Simulation summary

According to SCAN, AlGaSb2 (space group P3m1) has an atomic volume of 29.0 Å³ per atom.
At the GGA-PBEsol level, MnNaSb (space group P4/nmm) (+1% uniaxial strain along [110]) shows an atomic volume of 23.1 Å³ per atom.
At the LDA level, S4SnZr (space group P-3m1) shows an atomic volume of 21.3 Å³ per atom.
According to GGA-PBE, GaP (space group R-3m) has a computed minimum direct energy gap of 1.101 eV. In experiments on GaP (zincblende, F-43m), the smallest direct gap is 2.78 eV (300 K, at zone centre).
According to GGA-PBE, B2S2Te (space group I41md) has an atomic volume of 17.1 Å³ per atom.
According to GGA-PBEsol, CuInSe2 (space group P-4m2) (+1% biaxial strain in the (001) plane) has a lowest zone-center optical phonon frequency (negative if imaginary) of 50.23 cm-1.
At the revTPSS level, Hf2Rh (space group I4/mcm) shows an atomic volume of 18.9 Å³ per atom.
At the SevenNet-0 (machine-learned potential) level, HfO6RuSn2 (space group C2/m) shows a Hill shear modulus of 56.99 GPa, a Young's modulus (Voigt–Reuss–Hill average) of 144.8 GPa, a ν_VRH of 0.271, a v_L (polycrystal) of 4.838 km/s, a transverse elastic wave velocity in the polycrystal of 2.712 km/s and a Debye characteristic temperature from elastic data of 380.9 K.
According to PBE+U, Hf3MnO14Y4 (space group R-3m) has an atomic volume of 12.7 Å³ per atom.
At the GGA-PBEsol level, AsGaInP (space group Pmm2) shows a Hill shear modulus of 36.44 GPa and a Young's modulus (Voigt–Reuss–Hill average) of 92.66 GPa.
According to GGA-PBE, AgInMo2O8 (space group I-4) (at 10 GPa) has an a of 5.057 Å, a unit cell dimension c of 10.92 Å, a theoretical density of 6.452 g/cm³, an average nearest-neighbour interatomic distance of 1.881 Å, a d_min(O–first shell) of 1.792 Å and a longest O–neighbour distance in the first coordination sphere of 1.793 Å.
According to r²SCAN, a sheet of W2MoS3Se3 (+2.4% uniaxial strain in its plane, at right angles to a shortest lattice vector) (remark: doubtful) has a VBM depth below vacuum of 5.54 eV.
At the rev-vdW-DF2 level, In2N5Sc2Y (space group Immm) (remark: doubtful: it includes the strain energy of another functional's geometry) shows an enthalpy of formation of -1.17 eV per atom.
At the MACE-MPA-0 (machine-learned potential) level, Al2Hf3NiTi3 (space group Amm2) shows a lowest zone-center optical phonon frequency (negative if imaginary) of 70.72 cm-1.
According to r²SCAN, HfTa2TiSi4 (space group R3m) has an a of 3.659 Å, a unit cell dimension c of 35.86 Å, a theoretical density of 8.394 g/cm³ and an average nearest-neighbour interatomic distance of 2.569 Å.
According to r²SCAN, In2O3 (space group P3121) (+0.5% biaxial strain in the (11-20) plane) (remark: doubtful) has a hole effective mass (harmonic mean over directions) of 1.998 m_0.
At the GGA-PBEsol level, AlInPSb (space group P3m1) (on the lattice of InAlAsSb) shows an elastic constant C44 of 22.86 GPa, a ν_VRH of 0.245, a v_L (polycrystal) of 4.411 km/s, a transverse elastic wave velocity in the polycrystal of 2.564 km/s and a Debye characteristic temperature from elastic data of 276.7 K.
According to r2SCAN+D4, AgLiMg2 (space group Fm-3m) has an atomic volume of 18.0 Å³ per atom.
According to GFN1-xTB (tight binding), GeN8Si5 (space group Pm) (-2.4% biaxial strain in the (001) plane, other dimensions held) has a computed minimum direct energy gap of 4.566 eV.
At the r²SCAN level, AsMn (space group P63/mmc) (on the lattice of MnSb) shows a DOS within ~0.2 eV of E_F of 0.302 states/eV per atom, a Fermi-surface average of v_F of 6.386 10⁵ m/s, a degree of spin polarisation around E_F of 57.75 % and a maximum atom-resolved spin moment of 4.165 μ_B. As measured, unstrained AsMn (NiAs type, P63/mmc) has an ordered moment of 2.7 μB (powder, for Mn, 293 K, magnetic form factor extrapolated to zero scattering vector, neutron diffraction).
According to GGA-PBEsol, Si2Th3 (space group P4/mbm) (-2% biaxial strain in the (100) plane) has a DOS within ~0.2 eV of E_F of 0.754 states/eV per atom, a total energy per atom referenced to zero strain of 11.50 meV per atom and a ⟨σ_∥⟩ (tension positive) of -3.907 GPa.
According to GGA-PBEsol, C2TaW (space group R-3m) has a DOS(E_F) of 0.368 states/eV per atom and a Fermi-surface average of v_F of 7.833 10⁵ m/s.
At the r2SCAN+rVV10 level, AlN2Sc (space group R-3m) shows a CBM effective mass of 0.38 m_0.
According to r²SCAN, Ba2SnPbO6 (space group Fm-3m) has a theoretical density of 7.717 g/cm³, an average nearest-neighbour interatomic distance of 2.254 Å, an a of 8.432 Å and a mean Ba-site bond distance (CN = 12) of 2.982 Å.
According to MACE-MPA-0 (machine-learned potential), BrIK2O6 (space group Cm) has a lowest zone-center optical phonon frequency (negative if imaginary) of 33.29 cm-1.
According to WC, BNiSi2Ti5 (space group Amm2) (+2% biaxial strain in the (001) plane) has an atomic volume of 13.9 Å³ per atom.
At the MACE-MPA-0 (machine-learned potential) level, Al2Rh (space group P4/mmm) shows a lowest zone-center optical phonon frequency (negative if imaginary) of 146.9 cm-1.
At the r²SCAN level, PdCuSn8 (space group C222) shows an enthalpy of formation of -0.01 eV per atom.
At the GGA-PBE level, δ3-MoN (+0.5% uniaxial strain along [0001]) shows a computed E_gap of 0.00 eV. When unstrained MoN (hexagonal, ordered, P63mc) is measured, the band gap is 0 eV (a metal, no gap).
At the GGA-PBEsol level, InLi2Ni (space group F-43m) (+1.2% biaxial strain in the (111) plane) shows an atomic volume of 14.6 Å³ per atom.
According to GFN1-xTB (tight binding), GeSi2 (space group P-3m1) (+1% biaxial strain in the (0001) plane) (remark: without LO-TO splitting) has a highest phonon wavenumber at q = 0 (without LO–TO splitting) of 419 cm-1.
According to LDA, As2Ge2Te5 (space group P-3m1) (+0.5% uniaxial strain along [11-20]) has a total energy per atom referenced to zero strain of 0.158 meV per atom and a uniaxial tensile stress (negative in compression) of 0.397 GPa.